First-principles data

Formula & Symmetry & System & Theory & Remark & Result \\
\hline
InYO3 & Pnma, no. 62 & (100) slab, 11.6 Å slab & MS0 & doubtful: it includes the strain energy of another functional's geometry & surface energy 1.3 J/m² \\
Fe2LuSi2 & I4/mmm, no. 139 & (100) slab, 7.7 Å slab & HSE06 & - & density of states within about 0.2 eV of the Fermi level 0.278 states/eV per atom; spin polarisation near the Fermi level 41.63 %; largest spin moment on one atom 2.702 μB \\
YIrGe & Pnma & (110) surface, 3.6 Å film & optB88-vdW & - & work function 3.5 eV \\
PdScY & P31m, no. 157 & neutral Pd vacancy (V_Pd) (9-fold site), supercell of 27 atoms & LDA & - & density of states within about 0.4 eV of the Fermi level 1.185 states/eV per atom \\
Au4Ca5Ge & P4/mmm, no. 123 & (110) slab, 7.5 Å slab & optB88-vdW & doubtful: it includes the strain energy of another functional's geometry & surface energy 0.8 J/m² \\
Hf3S4Te2 & P-3m1, no. 164 & neutral S vacancy (V_S) (site 2 of 2), supercell of 36 atoms & r2SCAN+D3(BJ) & - & density of states within about 0.4 eV of the Fermi level 0.289 states/eV per atom \\
Ti3Mo2Zn & P4/mmm & (101) surface, 6.0 Å film & r2SCAN & doubtful: the average over energy may be far from the value at the Fermi level itself, and can even change the other way & density of states within about 0.2 eV of the Fermi level 1.080 states/eV per atom \\
SnTiZr2O8 & C222, no. 21 & - & r2SCAN & doubtful & hole mass (harmonic mean over directions) 5.369 m_e \\
RuZrSb & F-43m, no. 216 & Sb-site Ge (Ge_Sb), 1/8 substitution & PET-MAD-S 1.6 (machine-learned potential) & - & substitution energy 0.9 eV \\
RuNiCaGe2 & I-4m2, no. 119 & neutral Ni-on-Ge antisite (Ni_Ge), supercell of 25 atoms & PBEsol & - & density of states within about 0.4 eV of the Fermi level 0.549 states/eV per atom \\
PuBr3 & Cmcm & sheet, 2 layers & LDA+U & - & net moment 1.2 μB per atom \\
CuCa3N2O & P4/mmm, no. 123 & - & MACE-MPA-0 (machine-learned potential) & - & bulk modulus 83 GPa \\